First-principles data

Task: estimate the LAK on r2SCAN geometries result for a Ga atom (bonded to 4 O; 3.93 Å from the defect) at an O vacancy (charge 0; the missing O was bonded to 2 Ga and 1 Zn; nearest metals Ga at 1.3 Å, Zn at 1.9 Å, Ga at 2.5 Å, Ga at 3.1 Å and Zn at 3.4 Å) in non-crystalline InGaZnO4 (remark: such values missed their lab check; a learned potential made the glass).
Answer: quadrupole coupling C_Q of ⁷¹Ga -11.1 MHz